Task: estimate the r2SCAN+rVV10 result for cubic perovskite SrFeO3 in Pm-3m (remark: doubtful).
Answer: N(E) within ~0.4 eV of E_F 0.154 states/eV per atom and spin polarization P close to the Fermi level 1.75 %

Task: estimate the r2SCAN result for cadmium substituting for antimony (Cd_Sb) in a sheet of Cu2 S5 Sb2 (1 in 8) (remark: doubtful: the cells may differ in a second way, such as a distortion that only some of them made, so their differences needn't come from the stated change).
Answer: N(E) within ~0.4 eV of E_F 0.512 states/eV per atom

Q: What does SCAN+rVV10 give for Al1 Ba4 Zn1 in P4/mmm, no. 123?
A: The N(E) within ~0.4 eV of E_F is 0.892 states/eV per atom.

Q: What does TM give for Cu2 In2 Pd1 Pt1 Zr2 in P-4m2, no. 115?
A: The N(E) within ~0.4 eV of E_F is 0.414 states/eV per atom.

Task: estimate the r2SCAN+rVV10 result for Ca3 Ni7 Zn2 in C2/m, no. 12.
Answer: N(E) within ~0.4 eV of E_F 0.721 states/eV per atom

Task: estimate the r2SCAN result for a neutral vacancy on the cobalt sublattice (V_Co) (site 5 of 5) in Co5 Ru1 Ta1 Ti1 in Pmm2, no. 25 (32-atom cell).
Answer: N(E) within ~0.4 eV of E_F 0.746 states/eV per atom, spin polarization P close to the Fermi level -70.04 %, total magnetization of the cell 20.18 Bohr magnetons and maximum spin magnetic moment on a single atom 1.627 Bohr magnetons

Task: estimate the HSE06+D3(BJ) result for S substituting for Se (site 1 of 2) in 3R-NbSe2 in R3m (1 in 32) (remark: doubtful: the cells may differ in a second way, such as a distortion that only some of them made, so their differences needn't come from the stated change).
Answer: N(E) within ~0.4 eV of E_F 0.428 states/eV per atom

Task: estimate the MS1 result for palladium substituting for indium (Pd_In) in A15 Nb3In (1 in 8).
Answer: N(E) within ~0.4 eV of E_F 1.198 states/eV per atom

Q: What does HSE06 give for V1 W2 in I4/mmm, no. 139?
A: The N(E) within ~0.4 eV of E_F is 0.420 states/eV per atom.

Task: estimate the GAM result for WPd4Au in Pmmm.
Answer: N(E) within ~0.4 eV of E_F 0.589 states/eV per atom

Task: estimate the optB88-vdW result for Al1 Cu1 Ni1 Zr1 in F-43m, no. 216.
Answer: N(E) within ~0.4 eV of E_F 0.473 states/eV per atom

Task: estimate the r2SCAN result for a neutral vacancy on the cobalt sublattice (V_Co) in Co1 Pd1 Ti4 in P4/mmm, no. 123 (24-atom cell).
Answer: N(E) within ~0.4 eV of E_F 0.812 states/eV per atom, spin polarization P close to the Fermi level 2.65 %, total magnetization of the cell 0.952 Bohr magnetons and maximum spin magnetic moment on a single atom 1.321 Bohr magnetons

Q: What does PBEsol give for a neutral vacancy on the zinc sublattice (V_Zn) in Ag3 La1 Zn2 in P6/mmm, no. 191 (36-atom cell)?
A: The N(E) within ~0.4 eV of E_F is 0.598 states/eV per atom.

Task: estimate the PBEsol result for yttrium substituting for zirconium (Y_Zr) (site 1 of 2) in Co5 Hf1 Zr4 in P4/mmm, no. 123 (1 in 16).
Answer: N(E) within ~0.4 eV of E_F 0.993 states/eV per atom

Q: What does rVV10 give for L21 FeCo2Ga?
A: The N(E) within ~0.4 eV of E_F is 0.466 states/eV per atom, the spin polarization P close to the Fermi level is -1.40 % and the maximum spin magnetic moment on a single atom is 2.771 Bohr magnetons.

Q: What does rMS-RPBEl give for tantalum substituting for yttrium (Ta_Y) in ThSi2-type YSi2 in I41/amd, no. 141 (1 in 10)?
A: The N(E) within ~0.4 eV of E_F is 0.410 states/eV per atom.

Task: estimate the vdW-DF2 result for S substituting for N (next to 6 V) in ZrTi2V2N5 in R-3m (1 in 20) (remark: doubtful: the cells may be in different spin or electronic states, so their differences needn't come from the stated change).
Answer: N(E) within ~0.4 eV of E_F 0.490 states/eV per atom

Task: estimate the r2SCAN result for Ba1 In2 Pt1 in P21/m, no. 11.
Answer: N(E) within ~0.4 eV of E_F 0.423 states/eV per atom

Task: estimate the optB86b-vdW result for Al2 Pd1 in Fm-3m, no. 225 (remark: doubtful).
Answer: N(E) within ~0.4 eV of E_F 0.346 states/eV per atom

Q: What does HSE06 give for Ge2 Si4 Sn1 in P1, no. 1?
A: The N(E) within ~0.4 eV of E_F is 0.045 states/eV per atom.

Task: estimate the PBEsol result for bromine substituting for sulfur (Br_S) in S4 V5 in I4/m, no. 87 (1 in 12).
Answer: N(E) within ~0.4 eV of E_F 0.648 states/eV per atom

Task: estimate the r2SCAN result for a neutral iron-on-cobalt antisite defect (Fe_Co) in Co2 Fe4 Ni1 Pt1 in P4/mmm, no. 123 (32-atom cell).
Answer: N(E) within ~0.4 eV of E_F 0.778 states/eV per atom, spin polarization P close to the Fermi level -66.49 %, total magnetization of the cell 64.26 Bohr magnetons and maximum spin magnetic moment on a single atom 2.931 Bohr magnetons

Task: estimate the BLYP result for vanadium substituting for hafnium in Al1 Cu1 Hf1 Ir1 in F-43m, no. 216 (1 in 8).
Answer: N(E) within ~0.4 eV of E_F 0.561 states/eV per atom

Q: What does BEEF-vdW give for CaF2-type CoSi2?
A: The N(E) within ~0.4 eV of E_F is 0.397 states/eV per atom.